First-principles data

an interstitial O2 molecule in amorphous In-Ga-Zn oxide (In:Ga:Zn = 2:1:1), at a site beside a void where it rests at charge 0 as a triplet O2 molecule, with O bonded to Zn at 2.43 Å, and O bonded to no metal by HSE06 hybrid DFT (remark: a learned potential made the glass; not checked against measurements, and a related check on crystals missed; one site in one model) -> effective correlation energy U -0.72 eV
Zn(C₂H₅)Cl(a) → ZnCl(a) + C₂H₅(a) on the ruthenium (0001) surface by optB88-vdW//rev-vdW-DF2 (remark: the same calculation in rev-vdW-DF2 missed its lab check; only an estimate, as no saddle converged; a reactant or product has no intact minimum) -> ETS − E(gas-phase reactant) -0.31 eV
Ni2Si [Pnma], H trapped at a vacancy of Ni, the lowest of the inequivalent Ni sites by r2SCAN meta-GGA (remark: not checked against measurements; includes the vacancy's move to another kind of site) -> log₁₀(N_vac/N_host) for a trapped H fraction of 0.5 at T = 100 °C -5.4, log₁₀(N_vac/N_host) for a trapped H fraction of 0.5 at T = 400 °C -3.3, log₁₀(N_vac/N_host) for a trapped H fraction of 0.5 at T = 800 °C -2.2
anion dissociation (CHFI⁻ → CFI⁻ + H, gas phase) by ωB97M-V//ωB97X-D3(BJ) (remark: not checked against measurements) -> 0 K dissociation energy 3.33 eV